{"formula": "an interstitial O2 molecule in amorphous InGaZnO4 of low density (4.75 g/cm³)", "case": "at a site beside a void where it rests at charge 0 as a triplet O2 molecule, with O bonded to no metal, and O bonded to no metal", "xc": "r2SCAN", "remark": "a learned potential made the glass; not checked against measurements, and a related check on crystals missed; one site in one model", "effective correlation energy U [eV]": 0.55}